Computed values

Q: What does HSE06 give for K4Ag2SbBi [Amm2, No. 38]?
A: The computed maximum gap around the Fermi energy is 1.566 eV and the computed E_LUMO − E_HOMO is 1.566 eV.

Task: estimate the r2SCAN+rVV10 result for CaScCuSe3 [Cmcm, No. 63].
Answer: computed maximum gap around the Fermi energy 0.897 eV and computed E_LUMO − E_HOMO 0.897 eV

Q: What does HSE06 give for P(In) in 3R-silver indium oxide (site fraction 1/7)?
A: The computed maximum gap around the Fermi energy is 1.001 eV and the computed E_LUMO − E_HOMO is 0.000 eV.
Measurements on undoped AgInO2 (α, delafossite, R-3m) find a band gap of 1.92 eV.

Q: What does CAM-B3LYP give for In substituting for Sr in Sr6GeO8 [Fm-3m] (8.33% In)?
A: The computed maximum gap around the Fermi energy is 3.119 eV and the computed E_LUMO − E_HOMO is 0.000 eV.

Task: estimate the HSE06 result for Zn2Mo3O8 [P63mc] (remark: doubtful: this method may have relaxed the cell to another structure than the given one).
Answer: computed maximum gap around the Fermi energy 1.725 eV and computed E_LUMO − E_HOMO 1.725 eV
Experimentally, Zn2Mo3O8 (P63mc) has a band gap of 1.9 eV.

Q: What does HSE06 give for V(O)^× (site 2 of 3) in ScMoO4F [C2/m, No. 12] (28-atom supercell)?
A: The computed maximum gap around the Fermi energy is 2.804 eV and the computed E_LUMO − E_HOMO is 2.357 eV.

Q: What does TASK give for Bi(Sb) in CsSnSb [P6_3mc, No. 186] (site fraction 1/8)?
A: The computed maximum gap around the Fermi energy is 0.809 eV and the computed E_LUMO − E_HOMO is 0.809 eV.

Q: What does HSE06 give for CuBSSe [Cc]?
A: The computed maximum gap around the Fermi energy is 2.372 eV and the computed E_LUMO − E_HOMO is 2.372 eV.

Task: estimate the r2SCAN result for Li(i)^× in CsLiZrF6 [P312, No. 149] (27-atom supercell).
Answer: computed maximum gap around the Fermi energy 6.363 eV and computed E_LUMO − E_HOMO 0.508 eV

Q: What does HSE06 give for Mn substituting for Rh in Sr3ScRhO6 [R-3c] (1 in 4)?
A: The computed maximum gap around the Fermi energy is 3.101 eV, the computed E_LUMO − E_HOMO is 3.101 eV, the net μ_spin per cell is 4 Bohr magnetons and the highest spin magnetic moment among all atomic sites is 3.470 Bohr magnetons.

Task: estimate the r2SCAN result for Sn2Si4C5Ge [P2, No. 3].
Answer: computed maximum gap around the Fermi energy 0.587 eV and computed E_LUMO − E_HOMO 0.587 eV

Task: estimate the TPSSh result for ordered In0.6Ga0.4N [R3m, No. 160].
Answer: computed maximum gap around the Fermi energy 0.634 eV and computed E_LUMO − E_HOMO 0.634 eV